First-principles data

BaAu$_2$GeSe$_2$S$_2$ (C2); r2SCAN+rVV10 shifted to the HSE06 gap; RI (long-wavelength limit) 2.64; high-frequency relative permittivity 6.95; RI at 589 nm 2.90; zero-frequency electronic birefringence Δn(0) 0.197; birefringence at a wavelength of 589 nm 0.249; lowest photon energy with direct absorption coefficient α$_{dir}$ ≥ 1 μm⁻¹ 2.45 eV
Ba$_3$Hf$_2$O$_5$S$_2$ (I4/mmm); DFT-r2SCAN; average atomic basin volume of barium from Bader analysis 23.1 Å3; average atomic basin volume of hafnium from Bader analysis 10.4 Å3; average atomic basin volume of oxygen from Bader analysis 14.1 Å3; average atomic basin volume of sulfur from Bader analysis 29.4 Å3